Q: What does harmonic transition-state theory on rev-vdW-DF2 give for the conversion of surface-bound Al(CH3)3F and RuF4 into surface-bound Al(CH3)2F and Ru(CH3)F4 on Ru(0001) (remark: this method missed its lab check on barriers; a bond is so stretched that an adsorbate may be little more than its pieces; a pose with a barely broken bond is lower; the path may not begin at the reactant's pose; only an estimate, as no saddle converged; a reactant or product has no intact minimum; further bonds break past the saddle)?
A: The log₁₀(k$_1$/s⁻¹), forward step, per site with θ = 1 for each adsorbed reactant, T = 200 °C is -2.9, the log₁₀(k$_1$/s⁻¹), forward step, per site with θ = 1 for each adsorbed reactant, T = 300 °C is -0.2 and the log₁₀(k$_1$/s⁻¹), forward step, per site with θ = 1 for each adsorbed reactant, T = 400 °C is 1.7.

Task: estimate the harmonic transition-state theory on RPBE//rev-vdW-DF2 result for the reaction Mo(CH2CHCH2)2* + O* → Mo(CH2CHCH2)* + CH2CH(CH2)O* on Mo(110) (remark: only an estimate, as no saddle converged).
Answer: log₁₀(k$_1$/s⁻¹), forward step, per site with θ = 1 for each adsorbed reactant, T = 200 °C -15.4, log₁₀(k$_1$/s⁻¹), forward step, per site with θ = 1 for each adsorbed reactant, T = 300 °C -10.5, log₁₀(k$_1$/s⁻¹), forward step, per site with θ = 1 for each adsorbed reactant, T = 400 °C -7.0 and log10 of the reverse rate constant in s⁻¹ at 300 °C, per site at unit coverages 8.8